DFT results

| Formula | Symmetry | System | Method | Remark | Result | experimental value |
|---|---|---|---|---|---|---|
| yttrium vanadium cobalt hydride (YV2CoH6) | No. 38 | - | PET-OMat-S (machine-learned potential) | without LO-TO splitting | highest optical phonon frequency at Γ 1987 cm⁻¹ | - |
| iron (Fe) | No. 139 | - | DFT (PBEsol) | - | mean density of states in a window of roughly ±0.4 eV centred on EF 1.319 states/eV per atom; highest spin moment of any atom 1.209 μ_B | Fe (γ, Fm-3m): ordered moment = 0.7 μB (for Fe, neutron diffraction) |
| SnGeSi14 | No. 111 | - | PET-OMAD-S (machine-learned potential) | - | elastic constant C44 55.94 GPa; Poisson's ratio from the Hill-averaged bulk and shear moduli 0.267; HV (empirical estimate) 6.841 GPa; speed of sound (longitudinal, polycrystalline) 7.011 km s⁻¹; S-wave velocity of the polycrystalline material 3.953 km s⁻¹; elastic Debye temperature θD 475.1 K | - |
| Mg5Se2Te3 | No. 12 | [100]–[010] shear strain: +2.25% | PBE0 | - | calculated band gap 2.14 eV | - |